DFT results

1. SiF4 [I-43m], at 6 GPa: r²SCAN+D3(BJ) mean atomic volume 11.7 Å3/atom